Calculated properties

perovskite BaTiO3 with 2 Ba replaced by Na and 2 Ti by Ta in a supercell of 8 formula units, single SQS, zero stress, space group Cm, pseudocubic a ≤ b ≤ c; DFT (LDA) (remark: the same calculation in r2SCAN+rVV10 missed its lab check; the cell is polar, so this may be a frozen ferroelectric's response); soft-mode frequency ωs in the a direction: 79 1/cm; soft-mode frequency along the b axis: 79 1/cm; soft-mode frequency along the c axis: 83 1/cm; soft-mode fraction of the ionic dielectric tensor component ε_ion,aa: 0.20; fractional soft-mode contribution to ε_ion along b: 0.20; soft-mode share of the c-axis lattice permittivity: 0.20
Ruddlesden-Popper Sr5Ti4O13 supercell (2 f.u.) in which Ca replaces 4 of the Sr atoms, lowest-energy arrangement found, stress-free, space group C2221, axes of the ideal Ruddlesden-Popper cell with a ≤ b; r²SCAN+rVV10 (remark: this method missed its lab check); soft-mode frequency ωs in the a direction: 71 1/cm; soft-mode frequency along the b axis: 71 1/cm; soft-mode frequency along the c axis: 173 1/cm; soft-mode fraction of the ionic dielectric tensor component ε_ion,aa: 0.10; fractional soft-mode contribution to ε_ion along b: 0.10; soft-mode share of the c-axis lattice permittivity: 0.14
perovskite BaTiO3 with 2 Ba replaced by Ca and 2 Ti by Hf in a supercell of 8 formula units, single SQS, zero stress, space group Cm, pseudocubic a ≤ b ≤ c; DFT-PBEsol (remark: the same calculation in r2SCAN+rVV10 missed its lab check; the cell is polar, so this may be a frozen ferroelectric's response; its symmetry isn't settled); soft-mode frequency ωs in the a direction: 171 1/cm; soft-mode frequency along the b axis: 171 1/cm; soft-mode frequency along the c axis: 144 1/cm; soft-mode fraction of the ionic dielectric tensor component ε_ion,aa: 0.22; fractional soft-mode contribution to ε_ion along b: 0.22; soft-mode share of the c-axis lattice permittivity: 0.16
perovskite SrHfO3 with 1 In for Hf and 1 interstitial H in 8 formula units, lowest arrangement found, stress-free, space group P1, pseudocubic axes a ≤ b ≤ c; DFT-PBEsol (remark: the same calculation in r2SCAN+rVV10 missed its lab check); soft-mode frequency ωs in the a direction: 230 1/cm; soft-mode frequency along the b axis: 200 1/cm; soft-mode frequency along the c axis: 186 1/cm; soft-mode fraction of the ionic dielectric tensor component ε_ion,aa: 0.12; fractional soft-mode contribution to ε_ion along b: 0.18; soft-mode share of the c-axis lattice permittivity: 0.23